Compound	Symmetry	Case	Theory	Remark	Result
HfZrNbN3	Imm2	(100) plane strained biaxially by +2.25%	SevenNet-0 (machine-learned potential)	-	average volume per atom 12.0 Å3/atom
AuSb2GaSe5	P3m1	-	PBE+D3(BJ)	-	crystal density 7.181 g/cm³; average nearest-neighbour interatomic distance 2.748 Å; a 3.965 Å; cell parameter along the c axis 15.37 Å; average distance from the Au site to its 6 nearest neighbors 2.739 Å
MnCuAg2	P4/mmm	-	DFT-PBE	not the ground state	net magnetization 1.01 μ_B/atom
Ta2VMn	P2/m	(001) plane strained biaxially by -1%	DFT-PBE	-	a 2.802 Å; lattice constant b 4.162 Å; cell parameter along the c axis 5.273 Å; crystal density 12.82 g/cm³; average nearest-neighbour interatomic distance 2.612 Å; smallest first-neighbour distance of manganese 2.601 Å